| formula | space group | method | remark | ω_max(Γ) [cm^-1] |
|---|---|---|---|---|
| CuAgCdSnS4 | No. 82 | PET-MAD-S 1.6 (machine-learned potential) | without LO-TO splitting | 317 |